According to SCAN, Zr2CrAu [P4/mmm] has a mean density of states in a window of roughly ±0.2 eV centred on EF of 0.795 states/eV per atom and an average electron speed at the Fermi level of 3.628 10⁵ m/s. At the r2SCAN meta-GGA level, InLi2Ce [P4/mmm, #123] (remark: doubtful) shows a mean density of states in a window of roughly ±0.2 eV centred on EF of 1.147 states/eV per atom. At the LAK level, BiZrMg [P4/nmm, #129] shows a mean density of states in a window of roughly ±0.2 eV centred on EF of 0.354 states/eV per atom. According to TASK, Co3W [Pm-3n, #223] has a mean density of states in a window of roughly ±0.2 eV centred on EF of 0.666 states/eV per atom, a spin polarisation of the electronic states near the Fermi level of -90.73 % and a largest single-site spin moment (m_max) of 1.268 μ_B. According to r2SCAN meta-GGA, Hf2C [P-3m1, #164] (same cell size and shape as Nb2C) has a mean density of states in a window of roughly ±0.2 eV centred on EF of 0.472 states/eV per atom and an average electron speed at the Fermi level of 3.842 10⁵ m/s. At the mBEEF level, AlB2-type niobium diboride [P6/mmm, #191] (+2.25% [1-100]/[11-20] shear strain) shows a mean density of states in a window of roughly ±0.2 eV centred on EF of 0.338 states/eV per atom, an average electron speed at the Fermi level of 8.381 10⁵ m/s, an E(ε) − E(0) of 3.797 meV atom⁻¹ and a shear component of the stress tensor of 5.888 GPa. According to vdW-DF-cx, Al2Ti5C3 MAX phase has a mean density of states in a window of roughly ±0.2 eV centred on EF of 0.344 states/eV per atom. At the r2SCAN meta-GGA level, In5CuPd4 [P3m1, #156] (-1% isotropic strain within the (0001) plane) shows a mean density of states in a window of roughly ±0.2 eV centred on EF of 0.413 states/eV per atom, an E(ε) − E(0) of 0.648 meV atom⁻¹ and a mean biaxial stress (tension positive) of -0.585 GPa. According to DFT (PBEsol), GaPdRhFe [F-43m, #216] has a mean density of states in a window of roughly ±0.2 eV centred on EF of 0.985 states/eV per atom, an average electron speed at the Fermi level of 2.254 10⁵ m/s, a spin polarisation of the electronic states near the Fermi level of -67.71 % and a largest single-site spin moment (m_max) of 2.999 μ_B. At the AM05 level, In2Pd3 [Fddd, #70] (same cell size and shape as Au3In2) shows a mean density of states in a window of roughly ±0.2 eV centred on EF of 0.445 states/eV per atom. According to r2SCAN meta-GGA, Rh5Nb [Cmmm, #65] (ε_biax = -2.4% in the (010) plane, all other strains zero) has a mean density of states in a window of roughly ±0.2 eV centred on EF of 0.729 states/eV per atom, an E(ε) − E(0) of 35.10 meV atom⁻¹ and a mean biaxial stress (tension positive) of -16.93 GPa. At the OFR2 level, L10 IrTi (uniaxial [001] strain of -2.4%, laterally clamped) shows a mean density of states in a window of roughly ±0.2 eV centred on EF of 0.922 states/eV per atom, an average electron speed at the Fermi level of 4.298 10⁵ m/s and a uniaxial stress σ (positive in tension) of -9.024 GPa. At the HSE06 hybrid DFT level, PtPd4Se [C2/m, #12] shows a mean density of states in a window of roughly ±0.2 eV centred on EF of 0.527 states/eV per atom. At the r2SCAN meta-GGA level, W5Al [C2/m] shows a mean density of states in a window of roughly ±0.2 eV centred on EF of 0.506 states/eV per atom, a G_VRH of 130.4 GPa, a Hill Young's modulus EH of 337.0 GPa, a Poisson's ratio (Voigt–Reuss–Hill average) of 0.292, a speed of sound (longitudinal, polycrystalline) of 5.157 km s⁻¹ and a transverse sound velocity vt of the polycrystalline aggregate of 2.797 km s⁻¹. At the DFT (PBEsol) level, Ni2Pt2Co3Mn [P-4m2, #115] shows a mean density of states in a window of roughly ±0.2 eV centred on EF of 1.078 states/eV per atom, a spin polarisation of the electronic states near the Fermi level of -24.29 %, a largest single-site spin moment (m_max) of 3.275 μ_B, an E_MAE (easy axis > 0) of -0.090 meV atom⁻¹, a MAE density (easy axis if positive) of -1.208 MJ/m³ and an element-resolved orbital moment for the most magnetic element of 0.034 μ_B. At the HSE06 hybrid DFT level, Y2Fe2In [Cmmm] (-1.6% biaxial strain in the (010) plane) shows a mean density of states in a window of roughly ±0.2 eV centred on EF of 0.528 states/eV per atom, an E(ε) − E(0) of 5.242 meV atom⁻¹ and a mean biaxial stress (tension positive) of -2.557 GPa.